First-principles data

We ran r²SCAN on the CsCl-type NiAl Σ3 (111)[11̄0] symmetric tilt boundary with Ta replacing Ni (boundary loaded with 3.52 solute atoms per nm²) (remark: the solute changed the boundary's structure) and found that its shortest Ta-Ni contact is 2.48 angstrom, its shortest Ta-Al contact is 2.65 angstrom, its Bader charge qB of the Ta impurity is 0.31 e and its normal expansion relative to the clean grain boundary is 0.29 angstrom.